DFT results

At the r2SCAN meta-GGA level, Taᵢ in luzonite Ga₀.₇₅Al₀.₂₅As (ordered phase of the alloy) shows a Q_Bader(Ta), q = +2 of 1.00 e, a Q_Bader(Ta), q = +1 of 0.88 e, a Q_Bader(Ta), q = 0 of 0.70 e and a Q_Bader(Ta), q = -1 of 0.60 e.